First-principles data

* Ce2AgAuSi2 (P3m1), -4.5% uniaxial strain along [1-100]: PET-OMat-S (machine-learned potential) (remark: doubtful) energy relative to the unstrained cell 16.60 meV/atom, uniaxial stress, positive in tension -5.475 GPa
* HfVS₂Se₂ (P-3m1): DFT-HSE06 net moment 0.17 μB per atom